Computed values

Within HSE06, Ti3Sn (Pm-3n) is found to have a density of states within about 0.2 eV of the Fermi level of 1.246 states/eV per atom. Within LDA, Mo5Ta (Cmmm) (+2% (001) biaxial strain, out-of-plane dimension fixed) is found to have a density of states within about 0.2 eV of the Fermi level of 0.534 states/eV per atom. Within WC, AlGa3N3As (Pm) (+2.4% biaxial strain parallel to (001)) is found to have a density of states within about 0.2 eV of the Fermi level of 0.046 states/eV per atom. Within EV93, CaLa2CrO6 (R-3) is found to have a density of states within about 0.2 eV of the Fermi level of 0.601 states/eV per atom, a spin polarisation near the Fermi level of 100 % and a largest spin moment on one atom of 1.969 μB. Within r2SCAN+SOC, LaCoZn (P-6m2) (on the lattice of LaIrZn) (remark: doubtful: the cells may be in different spin or electronic states, so their differences needn't come from the stated change) is found to have a density of states within about 0.2 eV of the Fermi level of 1.027 states/eV per atom. Within SCAN, NiPt2Sc (P4/mmm) is found to have a density of states within about 0.2 eV of the Fermi level of 0.441 states/eV per atom, a mean Fermi velocity of 3.919 10⁵ m/s, a spin polarisation near the Fermi level of -65.72 % and a largest spin moment on one atom of 0.638 μB. Within r2SCAN, La2BaSe3 (P-3m1) is found to have a density of states within about 0.2 eV of the Fermi level of 0.453 states/eV per atom. Within r2SCAN, RuW3N4 (P3m1) is found to have a density of states within about 0.2 eV of the Fermi level of 0.591 states/eV per atom.